At the r2SCAN+U level, Mg3NiO4 (space group Pm-3m) shows a 3d orbital population per Ni atom (occupied states) of 8.2, a band center ε_3d − E_VBM of occupied Ni states of -2.32 eV, a 2p orbital population per O atom (occupied states) of 5.5 and a band center ε_2p − E_VBM of occupied O states of -2.34 eV. At the r2SCAN meta-GGA level, copper thiochromite (space group Pnma, #62) shows a 3d orbital population per Cu atom (occupied states) of 9.5, a Cu 3d-band center vs. EF (occupied states) of -2.63 eV, a 3d orbital population per Cr atom (occupied states) of 4.7, a Cr 3d-band center vs. EF (occupied states) of -2.52 eV, a 3p orbital population per S atom (occupied states) of 4.7 and a S 3p-band center vs. EF (occupied states) of -3.46 eV. At the r2SCAN meta-GGA level, KNa3Se2O6 (space group P-3, #147) shows a 3p orbital population per K atom (occupied states) of 6.0, a band center ε_3p − E_VBM of occupied K states of -11.86 eV, a 4p orbital population per Se atom (occupied states) of 2.2, a band center ε_4p − E_VBM of occupied Se states of -4.65 eV, a 2p orbital population per O atom (occupied states) of 5.0 and a band center ε_2p − E_VBM of occupied O states of -2.20 eV. According to r2SCAN meta-GGA, Zr3Sc2Si4 (space group P21/c, #14) has a 3d orbital population per Sc atom (occupied states) of 1.8, a Sc 3d-band center vs. EF (occupied states) of -1.55 eV, a 4d orbital population per Zr atom (occupied states) of 3.2, a Zr 4d-band center vs. EF (occupied states) of -1.88 eV, a 3p orbital population per Si atom (occupied states) of 3.1 and a Si 3p-band center vs. EF (occupied states) of -2.72 eV. According to r2SCAN meta-GGA, Ga2La4N (space group I4/mmm, #139) has a 5d orbital population per La atom (occupied states) of 1.8, a La 5d-band center vs. EF (occupied states) of -1.73 eV, a 4f orbital population per La atom (occupied states) of 0.2, a La 4f-band center vs. EF (occupied states) of -1.57 eV, a 4s orbital population per Ga atom (occupied states) of 1.3 and a Ga 4s-band center vs. EF (occupied states) of -5.65 eV. According to r2SCAN meta-GGA, Nb3FeRu2 (space group Cmmm) has a 4d orbital population per Nb atom (occupied states) of 4.1, a Nb 4d-band center vs. EF (occupied states) of -3.05 eV, a 3d orbital population per Fe atom (occupied states) of 6.7, a Fe 3d-band center vs. EF (occupied states) of -2.44 eV, a 4d orbital population per Ru atom (occupied states) of 7.2 and a Ru 4d-band center vs. EF (occupied states) of -3.42 eV. At the r2SCAN meta-GGA level, TiCuLa2Se5 (space group Cmc21, #36) shows a 5d orbital population per La atom (occupied states) of 1.8, a 4f orbital population per La atom (occupied states) of 0.2, a band center ε_4f − E_VBM of occupied La states of -2.20 eV, a 3d orbital population per Cu atom (occupied states) of 9.7, a band center ε_3d − E_VBM of occupied Cu states of -2.43 eV and a 3d orbital population per Ti atom (occupied states) of 2.7. According to r2SCAN meta-GGA, Pd4RhFe4 (space group I4/mmm, #139) has a 3d orbital population per Fe atom (occupied states) of 6.5, a Fe 3d-band center vs. EF (occupied states) of -3.58 eV, a 4d orbital population per Rh atom (occupied states) of 8.4, a Rh 4d-band center vs. EF (occupied states) of -2.53 eV, a 4d orbital population per Pd atom (occupied states) of 9.3 and a Pd 4d-band center vs. EF (occupied states) of -3.43 eV. According to r2SCAN meta-GGA, Ga4AuAg3Ba2 (space group P-4m2, #115) has a 5p orbital population per Ba atom (occupied states) of 6.0, a Ba 5p-band center vs. EF (occupied states) of -13.58 eV, a 4d orbital population per Ag atom (occupied states) of 9.8, an Ag 4d-band center vs. EF (occupied states) of -5.14 eV, a 5d orbital population per Au atom (occupied states) of 9.6 and an Au 5d-band center vs. EF (occupied states) of -4.82 eV. At the r2SCAN+rVV10 level, C2H10CeCl3O3 (space group P-1) shows a 5d orbital population per Ce atom (occupied states) of 1.2, a band center ε_5d − E_VBM of occupied Ce states of -4.70 eV, a 4f orbital population per Ce atom (occupied states) of 1.2, a band center ε_4f − E_VBM of occupied Ce states of -0.30 eV, a 1s orbital population per H atom (occupied states) of 0.5 and a band center ε_1s − E_VBM of occupied H states of -6.85 eV. According to r2SCAN meta-GGA, Ga2Ti5Ge (space group I4/mcm, #140) has a 3d orbital population per Ti atom (occupied states) of 2.9, a Ti 3d-band center vs. EF (occupied states) of -1.48 eV, a 4s orbital population per Ga atom (occupied states) of 1.2, a Ga 4s-band center vs. EF (occupied states) of -6.83 eV, a 4p orbital population per Ga atom (occupied states) of 2.6 and a Ga 4p-band center vs. EF (occupied states) of -2.56 eV. At the r2SCAN+rVV10 level, H3O9NdS2 (space group P21/c, #14) shows a 2p orbital population per O atom (occupied states) of 4.9 and a band center ε_2p − E_VBM of occupied O states of -3.07 eV. According to r2SCAN meta-GGA, GaPd3La (space group Imma, #74) has a 4s orbital population per Ga atom (occupied states) of 1.2, a Ga 4s-band center vs. EF (occupied states) of -7.10 eV, a 4p orbital population per Ga atom (occupied states) of 2.2 and a Ga 4p-band center vs. EF (occupied states) of -2.92 eV. At the r2SCAN+rVV10 level, TaRuS4 (space group Amm2) shows a 4d orbital population per Ru atom (occupied states) of 6.8, a Ru 4d-band center vs. EF (occupied states) of -3.73 eV, a 5d orbital population per Ta atom (occupied states) of 3.8, a 3p orbital population per S atom (occupied states) of 4.3 and a S 3p-band center vs. EF (occupied states) of -4.26 eV. According to r2SCAN meta-GGA, Ca2GaNbO6 (space group C2/m) has a 4s orbital population per Ga atom (occupied states) of 0.5, a band center ε_4s − E_VBM of occupied Ga states of -5.90 eV, a 4p orbital population per Ga atom (occupied states) of 0.7, a band center ε_4p − E_VBM of occupied Ga states of -3.77 eV, a 4d orbital population per Nb atom (occupied states) of 2.6 and a band center ε_4d − E_VBM of occupied Nb states of -3.51 eV. At the r2SCAN+U level, Pu2RbF8 (space group C2/m, #12) shows a 4p orbital population per Rb atom (occupied states) of 6.0, a Rb 4p-band center vs. EF (occupied states) of -10.01 eV, a 6d orbital population per Pu atom (occupied states) of 1.0, a Pu 6d-band center vs. EF (occupied states) of -6.12 eV, a 5f orbital population per Pu atom (occupied states) of 4.8 and a Pu 5f-band center vs. EF (occupied states) of -2.27 eV. At the r2SCAN meta-GGA level, BaRhInSn (space group R3m) shows a 5p orbital population per Ba atom (occupied states) of 6.0, a Ba 5p-band center vs. EF (occupied states) of -13.81 eV, a 4d orbital population per Rh atom (occupied states) of 8.6, a Rh 4d-band center vs. EF (occupied states) of -1.98 eV, a 5s orbital population per In atom (occupied states) of 1.3 and an In 5s-band center vs. EF (occupied states) of -5.43 eV. According to r2SCAN+rVV10, LaAcS3 (space group Pnma) has a 3p orbital population per S atom (occupied states) of 4.7 and a band center ε_3p − E_VBM of occupied S states of -1.72 eV. At the r2SCAN meta-GGA level, Pt4BaP6 (space group C2/c, #15) shows a 5p orbital population per Ba atom (occupied states) of 5.9, a band center ε_5p − E_VBM of occupied Ba states of -13.00 eV, a 5d orbital population per Pt atom (occupied states) of 8.8, a band center ε_5d − E_VBM of occupied Pt states of -3.73 eV, a 3p orbital population per P atom (occupied states) of 3.6 and a band center ε_3p − E_VBM of occupied P states of -3.97 eV. According to r2SCAN+rVV10, Sn3AgCl7 (space group P21, #4) has a 4d orbital population per Ag atom (occupied states) of 9.9, a band center ε_4d − E_VBM of occupied Ag states of -2.04 eV, a 5s orbital population per Sn atom (occupied states) of 1.9, a band center ε_5s − E_VBM of occupied Sn states of -4.92 eV, a 5p orbital population per Sn atom (occupied states) of 1.4 and a 3p orbital population per Cl atom (occupied states) of 5.4. At the r2SCAN meta-GGA level, NbTa2 (space group P-3m1, #164) shows a 5d orbital population per Ta atom (occupied states) of 4.0, a Ta 5d-band center vs. EF (occupied states) of -1.71 eV, a 4d orbital population per Nb atom (occupied states) of 4.4 and a Nb 4d-band center vs. EF (occupied states) of -1.66 eV. According to r2SCAN meta-GGA, PtNi2Rb2S4 (space group Fmmm, #69) has a 3p orbital population per S atom (occupied states) of 4.7 and a band center ε_3p − E_VBM of occupied S states of -3.60 eV. According to r2SCAN+U, rhombohedral lithium iron(III) phosphate has a 3d orbital population per Fe atom (occupied states) of 5.6, a band center ε_3d − E_VBM of occupied Fe states of -5.76 eV, a 3p orbital population per P atom (occupied states) of 1.0, a band center ε_3p − E_VBM of occupied P states of -5.03 eV, a 2p orbital population per O atom (occupied states) of 5.1 and a band center ε_2p − E_VBM of occupied O states of -2.83 eV. At the r2SCAN meta-GGA level, strontium bismuth tantalate (space group I4/mmm, #139) shows a 2p orbital population per O atom (occupied states) of 5.0 and a band center ε_2p − E_VBM of occupied O states of -2.49 eV.